Simulation summary

Within SevenNet-l3i5 (machine-learned potential), Ba₂Mg₄P₂SbAs [I4mm, tetragonal] (remark: without LO-TO splitting) is found to have an ω_max(Γ) of 359 cm-1.
Within DFT-PBEsol, BAlAs₂ [Pmm2, orthorhombic] (+1.5% biaxial strain in the (001) plane) (remark: without LO-TO splitting) is found to have an ω_max(Γ) of 612 cm-1.
Within r²SCAN+D3(BJ)-ATM, ordered Sr₀.₂₅Ca₀.₇₅O [Pm3̄m, cubic] (remark: without LO-TO splitting) is found to have an ω_max(Γ) of 410 cm-1.
CuCdAs [P6₃mc, hexagonal] was studied in PET-MAD-S 1.6 (machine-learned potential) (remark: without LO-TO splitting), where its ω_max(Γ) equals 202 cm-1.
Y₂Cu₆B [Fm3̄m, cubic] was studied in DFT-PBEsol (remark: without LO-TO splitting), where its ω_max(Γ) equals 397 cm-1.
Within PET-OMat-S (machine-learned potential), W₂GaC [P6₃/mmc, hexagonal] (remark: without LO-TO splitting) is found to have an ω_max(Γ) of 596 cm-1.
Within DFT-PBEsol, K₃HF₂ [Immm, orthorhombic] (remark: without LO-TO splitting) is found to have an ω_max(Γ) of 666 cm-1.
H5NBr2 [Imm2] (at 6 GPa) was studied in PET-OMAD-S+D3(BJ) (machine-learned potential) (remark: without LO-TO splitting), where its ω_max(Γ) equals 3141 cm-1.
tetrafluorogermane (GeF₄) [I4̄3m, cubic] (at 1 GPa) was studied in vdW-DF3-opt1 (remark: without LO-TO splitting), where its ω_max(Γ) equals 725 cm-1.
TiMo₂Si₂C₅ [R3m, rhombohedral] (+1% biaxial strain in the (0001) plane) was studied in DFT-PBEsol (remark: without LO-TO splitting), where its ω_max(Γ) equals 764 cm-1.
SrLaAg2As2 [P-3m1] was studied in DFT-r2SCAN (remark: without LO-TO splitting), where its ω_max(Γ) equals 189 cm-1.
Within MACE-MPA-0 (machine-learned potential), La₂AuSi [Pmmm, orthorhombic] (remark: doubtful: it relaxed to a cell whose proportions differ from the given one's by over 8%; without LO-TO splitting) is found to have an ω_max(Γ) of 176 cm-1.
Ni₇Ge [Fm3̄m, cubic] (+2.4% biaxial strain in the (001) plane) was studied in PET-OMat-S (machine-learned potential) (remark: without LO-TO splitting), where its ω_max(Γ) equals 292 cm-1.
Within DFT-PBEsol, La₂YFe₃Si₆ [C2/m, monoclinic] (+1.12% shear strain between [100] and [010]) (remark: without LO-TO splitting) is found to have an ω_max(Γ) of 391 cm-1.
Within DFT-r2SCAN, BaVPO6 [P312] (on the lattice of BaVAsO6) (remark: without LO-TO splitting) is found to have an ω_max(Γ) of 758 cm-1.
Within DFT-r2SCAN, MgSc₂SeSTe₂ [P1, triclinic] (remark: without LO-TO splitting) is found to have an ω_max(Γ) of 329 cm-1.
Within DFT-r2SCAN, MgBeZnSe3 [P3m1] (remark: without LO-TO splitting) is found to have an ω_max(Γ) of 517 cm-1.
CsRbH4N2 [Pm] (+1.5% biaxial strain in the (001) plane) was studied in DFT-r2SCAN (remark: without LO-TO splitting), where its ω_max(Γ) equals 3441 cm-1.
Within DFT-PBEsol, LiLaNCl [R3m, rhombohedral] (remark: without LO-TO splitting) is found to have an ω_max(Γ) of 594 cm-1.
Within r²SCAN+D4, Mg₂InPN₄ [Pmn2₁, orthorhombic] (remark: without LO-TO splitting) is found to have an ω_max(Γ) of 917 cm-1.
YSH [P6₃/mmc, hexagonal] (+2% biaxial strain in the (11-20) plane) was studied in DFT-r2SCAN (remark: without LO-TO splitting), where its ω_max(Γ) equals 1196 cm-1.
Within DFT-PBEsol, CuCd₂GaS₄ [I4̄, tetragonal] (remark: without LO-TO splitting) is found to have an ω_max(Γ) of 343 cm-1.
Within DFT-r2SCAN, ZrAuIn₂ [P4/mmm, tetragonal] (remark: without LO-TO splitting) is found to have an ω_max(Γ) of 199 cm-1.
Within r²SCAN+D3(BJ), SbPTeSe₂ [Cm, monoclinic] (on the lattice of SbAsTeSe2) (remark: without LO-TO splitting) is found to have an ω_max(Γ) of 351 cm-1.